Crystal, Space group, System, Theory, Result
BrCsI₆, No. 166, -, HSE06+BSE, median optical transition energy 2.621 eV
SnGe2Br6, C2/m, -, mTASK, median optical transition energy 6.309 eV
ZnO2, Pa-3, +2% uniaxial strain along [110], DFT (PBEsol), "median optical transition energy 9.092 eV; strain energy 1.996 meV atom⁻¹; σ (uniaxial, tension positive) 3.465 GPa"
Cd₃HgS₄, No. 160, -, mBJ, median optical transition energy 6.851 eV
CoSiTa, No. 216, -, r²SCAN+rVV10, median optical transition energy 3.477 eV
FHNa₂, No. 123, -, DFT (r2SCAN), median optical transition energy 8.412 eV
O₈Pb₅Si, No. 2, -, rev-vdW-DF2, median optical transition energy 4.825 eV
Al₂LaO₆Sc, No. 164, -, DFT (r2SCAN), median optical transition energy 9.651 eV